SnGeSb4Se8 [Cm] was studied in DFT (PBE) (remark: doubtful: the gap is so narrow that the bands may be inverted), where its average electron effective mass equals 0.17 m_e.
cubic zirconium(IV) nitride [I-43d] was studied in DFT (PBE), where its volume equals 16 Å3/atom.
Within LAK, tetragonal PbRuO3 [I4/mcm] is found to have a magnetic moment per atom of 0.4 μB per atom.
tetragonal TiVO4 [I-4m2] was studied in PET-OMat-S (machine-learned potential), where its elastic modulus C11 equals 109.3 GPa, its elastic modulus C12 equals 329.0 GPa, its elastic modulus C13 equals 128.9 GPa, its elastic modulus C33 equals 189.2 GPa and its elastic modulus C44 equals 45.08 GPa.
monoclinic Pt2ZrGeN4 [Cm] was studied in optB88-vdW, where its density of states within about 0.2 eV of the Fermi energy equals 0.545 states/eV per atom.
hexagonal CaCdIn10 [P6/mmm] was studied in DFT (LDA), where its volume equals 27 Å3/atom.
zinc-blende aluminum phosphide [F-43m] was studied in DFT (PBEsol), where its formation energy per atom equals -0.6 eV atom⁻¹. Experiment gives it a formation enthalpy of -167 kJ/mol, or -0.865 eV/atom (zinc blende, 298 K).
Within PBEsol+D3(BJ), rhombohedral Na2HCl [R-3m] (-2.4% (0001) biaxial strain) is found to have a ΔE vs. the undeformed cell of 3.631 meV per atom and an average in-plane stress (σ_xx + σ_yy)/2 (tensile > 0) of -1.440 GPa.
Within PW91, trigonal ScCu2InO4 [P-3m1] is found to have an average electron effective mass of 0.49 m_e.
trigonal LaAlP2 [P3m1] was studied in DFT (PBE), where its wavenumber of the lowest-lying optical phonon at the Brillouin zone centre (negative if imaginary) equals 50.93 cm-1.
monoclinic SnSi5C6 [C2] was studied in GLLB-SC, where its calculated minimum direct band gap equals 2.647 eV.
Within PET-OMat-S (machine-learned potential), Ag3Cu2NiSn2 [Amm2] (-0.75% biaxial strain in the (010) plane) is found to have a volume of 17 Å3/atom.
Within DFT (PBE), HfSnS4 [Cmmm] is found to have a density of states within about 0.2 eV of the Fermi energy of 0.083 states/eV per atom and an E − E(R-3m) of -188.2 meV per atom.
Within HSE06@PBE, Ba2LaSbO6 [R-3] is found to have a calculated bandgap of 5.9 eV.
cubic indium [I-43d] (-2% (001) biaxial strain) was studied in DFT (PBEsol), where its average in-plane stress (σ_xx + σ_yy)/2 (tensile > 0) equals -0.629 GPa.
Within PBE+D2, α-titanium(III) oxide (remark: doubtful) is found to have a density of states within about 0.2 eV of the Fermi energy of 0.422 states/eV per atom.